DFT results

interstitial H near the a-HfO2/a-SiO2 interface, 3.4 Å deep in the amorphous SiO2 measured from interface #1, number of bonds: 1 to O for charge +1 e, 1 to Si for charge -1 e | HSE (remark: one site in one model; a metastable level; this method missed its lab check; includes rebonding) | charge transition level above the a-HfO2 VBM for 0 → -1, at the fixed geometry of the initial charge state 4.95 eV | E(q = -1, geometry of q = 0) − E(q = -1, relaxed geometry) 2.89 eV | mass-weighted atomic displacement on charge capture or emission, ΔQ (0/-1) 6.5 amu^½ Å